Computed values

tetragonal RbTcO2F4 (P-421m) / r2SCAN+rVV10 shifted to the HSE06 gap / onset of direct absorption at 1 per μm: 4.25 eV / calculated onset above band gap: 0.02 eV / onset of direct absorption at 10 per μm: 5.24 eV / direct absorption at 589 nm: 0.00 per μm / efficiency of an ideal solar cell 0.5 μm thick by direct absorption: 0.0 %
LiAg2PS4 (I-4) / r2SCAN shifted to the HSE06 gap / onset of direct absorption at 1 per μm: 3.40 eV / calculated onset above band gap: 0.53 eV / onset of direct absorption at 10 per μm: 3.64 eV / direct absorption at 589 nm: 0.00 per μm / efficiency of an ideal solar cell 0.5 μm thick by direct absorption: 1.6 %
tetragonal MgGaVO4 (P41) / r2SCAN+U shifted to the HSE06 gap / onset of direct absorption at 1 per μm: 3.26 eV / calculated onset above band gap: 0.01 eV / onset of direct absorption at 10 per μm: 3.31 eV / direct absorption at 589 nm: 0.00 per μm / efficiency of an ideal solar cell 0.5 μm thick by direct absorption: 2.1 %
Na2SrBr2Cl2 (C2/m) / r2SCAN+rVV10 shifted to the HSE06 gap / onset of direct absorption at 1 per μm: 5.55 eV / calculated onset above band gap: 0.18 eV / onset of direct absorption at 10 per μm: 6.65 eV / direct absorption at 589 nm: 0.00 per μm / efficiency of an ideal solar cell 0.5 μm thick by direct absorption: 0.0 %